InAlAsSb (P3m1) by DFT-r2SCAN => lattice constant a 4.331 Å, lattice constant c 7.113 Å
(010)-oriented URuB$_4$ surface (Cmmm), film thickness 4.7 Å by r²SCAN+rVV10 => density of states within about 0.2 eV of the Fermi level 0.847 states/eV per atom
Sc2GaAlN4 (Pm), neutral Sc vacancy (site 1 of 2), 32-atom cell by DFT-PBEsol (remark: doubtful: the run may have ended in a false, metastable or unconverged electronic or spin state) => net spin moment of the cell 1 μB, largest spin moment on one atom 0.583 μB
Ca4Ag3Ge (R-3m), neutral Ag vacancy (next to 6 Ag and 8 Ca), 32-atom cell by DFT-r2SCAN => density of states within about 0.4 eV of the Fermi level 0.405 states/eV per atom
(100)-oriented Cu$_2$HgSiS$_4$ surface (I$\bar{4}$2m), film thickness 13.5 Å by HSEsol+SOC => electron affinity 6.24 eV
RbKMnF6 (F-43m), (110) surface, 8.8 Å film by DFT-HSE06 => net magnetic moment 0.33 μB/atom
La$_2$Pd$_4$AuSb$_3$ (C222), Bi substituting for Sb (Bi$_{Sb}$) (4-fold site), 1/9 substitution by DFT-r2SCAN => substitution energy 0.59 eV
Ga2Al3PAs4 (Imm2), (010) surface, 8.0 Å film by mBEEF => calculated band gap 1.56 eV
(100)-oriented AuAg$_2$In surface (I4/mmm), film thickness 4.1 Å by DFT-r2SCAN (remark: doubtful) => work function 4.19 eV
tetragonal PTO (P4mm), Mn substituting for Ti (Mn$_{Ti}$), 1/8 substitution by DFT-HSE06 (remark: doubtful: it includes the strain energy of another functional's geometry) => substitution energy 5.59 eV
Zr$_4$Ru$_7$Si$_6$ (Im$\bar{3}$m), Ta substituting for Zr (Ta$_{Zr}$), 1/8 substitution by DFT-r2SCAN => lattice constant a 8.007 Å, mean distance from the doped site to its 12 nearest neighbours 2.817 Å, change in volume per atom -0.722 %
La4Ni4Ge2AsP (Imm2) by DFT-r2SCAN => density 7.025 g/cm³, mean distance to the nearest neighbour 2.603 Å, lattice constant a 4.104 Å, lattice constant b 16.80 Å, lattice constant c 7.141 Å, mean distance from As to its 3 nearest neighbours 2.435 Å
Ti$_4$TaAl$_5$ (P2/m), neutral Ti antisite on the Al site (Ti$_{Al}$) (site 1 of 3), 30-site supercell, all Δμ = 0 relative to the elemental phases by DFT-r2SCAN => formation energy 1.01 eV
MnPd4Cu4, (110) film, about 11 Å thick (on the ordered crystal's own axes), with Ag for the outermost Cu by DFT-HSE06 => density of states within about 0.2 eV of the Fermi level 0.240 states/eV per atom, spin polarisation near the Fermi level -14.01 %, largest spin moment on one atom 4.302 μB
AgZnGa, (11$\bar{2}$0) thin film, about 9 Å thick, with gold in place of the outermost silver by BEEF-vdW => calculated band gap 0.00 eV
CuAu-ordered CuInS2 (P-4m2), Mo substituting for In, 1 in 8 by DFT-HSE06 (remark: doubtful: it includes the strain energy of another functional's geometry) => substitution energy 1.82 eV
ZnGa$_2$Te$_4$ (zinc gallium telluride) (I$\bar{4}$2m) by DFT-PBEsol => density 5.756 g/cm³, mean distance to the nearest neighbour 2.638 Å, lattice constant a 5.886 Å, lattice constant c 11.91 Å, mean distance from Te to its 3 nearest neighbours 2.641 Å; vs experiment: ZnGa2Te4 (phase not stated): density = 5.67 g/cm³ (structure assignment uncertain)
(100)-oriented Cd$_5$S$_3$SeTe surface (Imm2), film thickness 4.3 Å by DFT-HSE06 => calculated band gap 2.34 eV
FeNbGe2 (P4/nmm), (100) surface, 7.2 Å film by v2-sregTM => work function 4.47 eV
Ru2GaB (C2/c), Pt substituting for Ru, 1 in 12 by DFT-PBEsol => density of states within about 0.4 eV of the Fermi level 0.466 states/eV per atom
CoPt$_6$Sn (P4/mmm), neutral Pt antisite on the Co site (Pt$_{Co}$), cell size N$_{atoms}$ = 32 by r²SCAN+rVV10 => density of states within about 0.4 eV of the Fermi level 0.808 states/eV per atom, spin polarisation near the Fermi level 0.90 %, largest spin moment on one atom 2.420 μB
Cs3K2LiBi2 (R-3m) by AM05 (remark: doubtful) => hole mass (harmonic mean over directions) 1.541 m_e
Fe3CoNi3 (R3m) by MEAM (force field) => lowest optical phonon at the zone centre (negative if imaginary) 53.58 cm⁻¹
CaPdAgSi2, (100) film, about 10 Å thick, with Cu for the outermost Ag by DFT-r2SCAN => density of states within about 0.2 eV of the Fermi level 0.491 states/eV per atom